DFT results

SrLa2YRu [P4/mmm] by r2SCAN -> ε′(633 nm) 0.72, imaginary part of the dielectric function at 633 nm 13
NbMnFeGe [F-43m] by r2SCAN -> imaginary dielectric function ε<sub>2</sub> (interband only) at 3 eV 27, imaginary dielectric function ε<sub>2</sub> (interband only) at 5 eV 12